According to r2SCAN, the As_B defect in cubic BN (charge state +2) has a distance from As to N (the 4 nearest N) of 1.74 Å and a stretching force constant between As and N (the 4 nearest N) of 26.9 eV/Å².